PET-OMat-S (machine-learned potential) predicts that tetragonal HfZr3O8 in I-42m (-1.5% isotropic strain within the (110) plane) has an average volume per atom of 11.3 A^3/atom.

PBE+D3(BJ) predicts that trigonal SnGePb4 in P3m1 (at 1 GPa) has an electronic DOS in a window of about ±0.2 eV centered on the Fermi energy of 0.212 states/eV per atom.

r²SCAN predicts that cubic CsTlCl3 (cesium thallium trichloride) in Fm-3m (+1% [110] uniaxial strain) has an energy relative to the unstrained structure of 0.079 meV atom⁻¹ and an axial stress under uniaxial loading (tensile positive) of 0.121 GPa.

PBEsol predicts that orthorhombic CoCuGeSi in Pmc2_1 (-2.4% [010] uniaxial strain) has an electronic DOS in a window of about ±0.2 eV centered on the Fermi energy of 0.298 states/eV per atom, an energy relative to the unstrained structure of 3.332 meV atom⁻¹ and an axial stress under uniaxial loading (tensile positive) of -3.157 GPa.